Computed values

According to r2SCAN meta-GGA, cubic AuRa (Fm$\bar{3}$m) has a formation energy ΔE$_{cp}$ relative to the most competing phases of -25 meV atom⁻¹ and an electronic density of states at the Fermi level N(E$_{F}$) of 0.56 per eV per atom.
According to optB86b-vdW, trigonal PtMgI$_{6}$ (P312) has a formation energy ΔE$_{cp}$ relative to the most competing phases of 2 meV atom⁻¹.